Simulation summary

When rhombohedral MgHfO3 (space group R-3) is calculated with r2SCAN+rVV10, the atomic volume is 11.4 A^3/atom.
We ran r2SCANh on rhombohedral NaLa3CdO6 (space group R-3c) and found that its atomic volume is 14.8 A^3/atom.